compound	symmetry	case	method	remark	result
OsAl	Pm-3m	Ti migration by the vacancy mechanism, on Al's site, paired with a vacancy of Al	RPBE on r2SCAN geometries	not checked against measurements; activation energies built on it missed their lab check	migration barrier in all three dimensions 4.08 eV; highest transition-state energy among the impurity hops, referenced to the ground-state impurity–vacancy complex 4.08 eV
HfZrO4	Pc	W–Al complex (W_{Hf}–Al_{Hf}), polar orthorhombic phase, Hf and Zr in alternate (001) planes, charge -2, spin 3/2, about C1 symmetry, nucleus: O with 1 Zr at 2.11 Å, 1 W at 2.13 Å and 1 Hf at 2.14 Å, 2.13 Å from the atom with the most spin	DFT-HSE06	-	isotropic hyperfine parameter a for ¹⁷O 1.89 MHz; A_dip(¹⁷O) (A∥ = A_iso + 2A_dip) 1.65 MHz; Voronoi atomic spin population ρ 0.094 electrons; s contribution to the site's PAW-sphere spin magnetisation -0.001 electrons; p-orbital spin population in the atom's PAW sphere 0.017 electrons